Formula	Symmetry	System	Functional	Remark	Result
Cr2GaC	R3m	(11-20) surface, 4.2 Å film	GGA-PBEsol	doubtful: differences from other cells or methods may come from unequal k-meshes, smearings or other settings	largest local magnetic moment (spin contribution) 1.274 Bohr magnetons
Ta<sub>2</sub>Ge(100) surface	Pnma	10.2 Å thin film	DFT-LDA	doubtful: it includes the strain energy of another functional's geometry	surface energy γ 3.35 J m-2
Hf<sub>3</sub>PtS<sub>8</sub>	-	neutral Hf-site vacancy (site 1 of 2) in a sheet, 36-site supercell, all Δμ = 0 relative to the elemental phases	r²SCAN	-	defect formation energy 8.05 eV
Sc<sub>2</sub>TiRh<sub>3</sub>	P4/mmm	-	MACE-MPA-0 (machine-learned potential)	-	Voigt–Reuss–Hill shear modulus 48.08 GPa; aggregate Young's modulus Y (VRH) 129.8 GPa; elastic tensor component C<sub>11</sub> 210.8 GPa; elastic tensor component C<sub>12</sub> 122.8 GPa; elastic tensor component C<sub>13</sub> 113.4 GPa; elastic tensor component C<sub>33</sub> 182.0 GPa
Hf<sub>2</sub>TiSe<sub>2</sub>Te<sub>4</sub>	-	neutral Te-site vacancy (next to 1 Hf and 2 Ti) in a sheet, simulation box of 27 atoms	v2-sregTM	-	work function φ 4.79 eV
GaAl5PAs5	R3	neutral As vacancy (site 1 of 3), 24-atom cell	HSE	doubtful	theoretical largest energy gap near the Fermi level 0.800 eV; net spin magnetization integrated over the cell 1 Bohr magnetons
Zr<sub>2</sub>N(101) surface	I4<sub>1</sub>/amd	8.1 Å thin film	BEEF-vdW	-	electronic density of states near the Fermi level (within about 0.2 eV) 1.044 states/eV per atom
CoCrAs<sub>2</sub>(100) surface	Pmn2<sub>1</sub>	5.2 Å thin film	HSE	-	electronic density of states near the Fermi level (within about 0.4 eV) 0.242 states/eV per atom; spin polarisation of the electronic states near the Fermi level 42.78 %; largest local magnetic moment (spin contribution) 3.504 Bohr magnetons